When ordered In$_{0.5}$Al$_{0.5}$Te(11$\bar{2}$0) (R3m, no. 160) (4.1 Å slab) is calculated with r²SCAN, the mean distance to the nearest neighbour is 2.829 Å, the distance between the film's outermost nuclei is 2.568 Å and the shortest distance between two atoms is 2.669 Å. We ran LDA on the (001) surface of VCoAs (Pnma) (6.8 Å film) and found that its net magnetic moment is 0.18 μB/atom. When the (100) surface of HfIr2In (I4/mmm) (4.3 Å film) is calculated with MS-PBEl (remark: doubtful), the density of states within about 0.2 eV of the Fermi level is 0.751 states/eV per atom. We ran GGA-PBEsol on a neutral missing In atom (V$_{In}$) in ordered In$_{0.25}$Ga$_{0.5}$Al$_{0.25}$As (I$\bar{4}$, no. 82) (relative to the pure elements, supercell of 40 atoms) and found that its formation energy is 3.40 eV. We ran r2SCAN+rVV10 on the (010) surface of Ca2AlTaO6 (P21/c) (5.4 Å film) and found that its electron affinity is 1.49 eV. When CN$_2$Nb$_2$Zr(10$\bar{1}$0) (P$\bar{3}$m1, no. 164) (8.2 Å slab) is calculated with TM (remark: doubtful: it includes the strain energy of another functional's geometry), the surface energy is 2.71 J/m2. When the (110) surface of Y5PdCu4 (P4/mmm) (9.7 Å film) is calculated with HISS, the calculated band gap is 0.00 eV. We ran HSE on a B substitutional on Ge (B$_{Ge}$) in ordered BeGeP$_{0.5}$As$_{1.5}$ (C2, no. 5) (sublattice concentration 1/8) and found that its calculated widest gap near the Fermi level is 1.205 eV and its calculated gap between filled and empty levels is 0.000 eV. We ran r2SCAN+SOC on Ga$_3$PdRh$_2$Sc$_3$(10$\bar{1}$0) (P$\bar{6}$2m, no. 189) (18.6 Å slab) (remark: doubtful: it includes the strain energy of another functional's geometry) and found that its surface energy is 1.80 J/m2. We ran r²SCAN on a (10$\bar{1}$1) slab of potassium trifluorostannate(II) (KSnF$_3$) (R$\bar{3}$, no. 148) (21.4 Å slab) and found that its surface energy is 0.28 J/m2. When a Ga substitutional on Al (Ga$_{Al}$) in AlCu$_2$Se$_4$Zn (I$\bar{4}$2m, no. 121) (sublattice concentration 1/4) is calculated with SCAN+rVV10 (remark: doubtful: it includes the strain energy of another functional's geometry), the substitution energy is 0.82 eV. We ran PBEsol+D3(BJ) on Ge$_2$Sn$_2$Sr(11$\bar{2}$0) (P$\bar{3}$m1, no. 164) (9.6 Å slab) and found that its density of states within about 0.2 eV of the Fermi level is 0.541 states/eV per atom.